Compound & Space group & Functional & Remark & Mean electron effective mass [electron masses] \\
\hline
NaTl4Br3I2 & C2/m & DFT (PBEsol) & - & 0.48 \\
HgSrAsH & No. 156 & DFT (PBEsol) & doubtful: two programs disagree under PBEsol & 0.80 \\
Na$_3$Ba$_2$CaP$_2$Bi & No. 38 & MGGAC & doubtful & 0.45 \\
AlGaCaS$_4$ & No. 63 & r²SCAN+rVV10 & - & 0.48 \\
SrCs$_2$Cl$_4$ & No. 139 & PBEsol+D3 & - & 0.41 \\
Sn$_4$Si$_3$GeSe$_{12}$ & No. 1 & r²SCAN+rVV10 & - & 1.08 \\
HgMgCd$_4$Se$_5$Te & No. 8 & DFT (PBEsol) & - & 0.05 \\
CuYS$_2$ & No. 113 & optB88-vdW & - & 0.37 \\
LiKS & No. 187 & DFT (PBEsol) & - & 0.34 \\
Cd$_2$GeTe$_4$ & No. 82 & WC & - & 0.08 \\
magnesium metagermanate & No. 12 & DFT (r2SCAN) & - & 0.36 \\
Al$_2$Ga$_2$BP$_5$ & No. 160 & DFT (r2SCAN) & - & 0.22 \\
SnBeBaO$_4$ & No. 8 & r²SCAN+D3(BJ)-ATM & - & 0.47 \\
RbTlIn2Cl4 & P2/m & DFT (PBEsol) & doubtful & 0.38 \\
TiSiC$_2$ & No. 115 & DFT (r2SCAN) & - & 0.52 \\
Ga$_5$InSb$_6$ & No. 156 & hybrid DFT (HSE06) & - & 0.04 \\
TiLi$_2$I$_6$ & No. 148 & r²SCAN+rVV10+SOC & doubtful & 1.84 \\
Al$_2$NaLiS$_4$ & No. 82 & DFT (r2SCAN) & - & 0.52 \\
BiSbNb2O8 & I-4 & r²SCAN+D3(BJ)-ATM & - & 0.94 \\
LuRb$_3$Br$_6$ & No. 148 & DFT (r2SCAN) & - & 0.41 \\
BaCuScSe3 & P21/m & DFT (r2SCAN) & - & 0.55 \\
NbScSrBaO$_6$ & No. 8 & HLE16 & doubtful & 0.92 \\
ScBr$_2$I & No. 63 & DFT (r2SCAN) & - & 0.95 \\
BaSeBr & No. 71 & DFT (PBEsol) & - & 0.50 \\
Hf5SnSe12 & F222 & DFT (r2SCAN) & - & 0.52 \\
CuLa$_2$LiO$_2$Te$_2$ & No. 115 & DFT (PBEsol) & - & 0.53 \\
Cu$_2$ThSr$_2$S$_5$ & No. 12 & HISS+SOC & - & 0.55 \\
SrVAsO6 & P312 & TASK & - & 1.32 \\
AlCdNO & No. 26 & r²SCAN+D3(BJ)-ATM & - & 0.24 \\
SnRb$_2$H$_6$ & No. 164 & DFT (r2SCAN) & - & 0.40 \\
ZnTlF$_3$ & No. 221 & DFT (r2SCAN) & - & 0.52 \\
scandium orthophosphate & No. 13 & DFT (PBEsol) & doubtful & 1.20 \\